| Formula | Case | Method | Remark | Result |
|---|---|---|---|---|
| an O vacancy near the interface of Al-doped HfO2/SiO2 on Si(001) | 2.3 Å into the amorphous SiO2 from interface 2, the first interface of SiO2 with HfO2, total charge 0, reaction: Si-Si + H2 → Si-H + H-Si | DFT-HSE06 | one path at one site in one model; an end point may not be fully relaxed; not checked against measurements | TS energy referenced to the separated reactants, neutral site and gas-phase H2 1.95 eV; energy of the final state with respect to the neutral site plus free H2 -0.82 eV |
| near-interface O vacancy at SiO2 on fully relaxed Si0.25Ge0.75(001) | 1.4 Å into the amorphous SiO2 from interface 1, total charge 0, reaction: Si-Si + H2 → Si-H + H-Si | r2SCAN+rVV10 | one path at one site in one model; not checked against measurements | TS energy referenced to the separated reactants, neutral site and gas-phase H2 2.48 eV |
| a regular Al-O bond near the interface of amorphous Al2O3 on monolayer WSe2 | 1.8 Å into the amorphous Al2O3 from interface 1, total charge 0, reaction: among the atoms of Al-O + H2, a step that breaks Al-O and H-H and forms Al-H, Al-O and O-H | HISS | one path at one site in one model; a more direct path may be much lower; an end point may not be fully relaxed; not checked against measurements | TS energy referenced to the separated reactants, neutral site and gas-phase H2 2.03 eV |
| an O vacancy near the interface of amorphous SiO2 on β-Ga2O3(-201) | 5.1 Å into the amorphous SiO2 from interface 1, total charge 0, reaction: Si-Si + H2 → Si-H + H-Si | RPBE | one path at one site in one model; not checked against measurements | TS energy referenced to the separated reactants, neutral site and gas-phase H2 2.52 eV; energy of the final state with respect to the neutral site plus free H2 0.16 eV |